DFT results

Y2PtNi3Si4 (P-4m2), Pb substituting for Si (site 1 of 3), 1 in 16
functional: r²SCAN+rVV10
density of electronic states g(E) within roughly 0.4 eV on either side of the Fermi level: 0.453 states/eV per atom

Ge4Si5C3 (P3m1), neutral Si vacancy (VSi) (site 2 of 5), 48-atom supercell
functional: DFT (r2SCAN)
density of electronic states g(E) within roughly 0.4 eV on either side of the Fermi level: 0.163 states/eV per atom